Computed values

We ran DFT (PBEsol) on Mn2NiGaN in P4/mmm (+3.6% shear strain between [001] and [100]) and found that its mean nearest-neighbour (NN) spacing is 2.020 angstrom, its shortest N–neighbor distance in the first coordination shell is 1.857 angstrom and its largest N–ligand distance in the first coordination shell is 1.914 angstrom.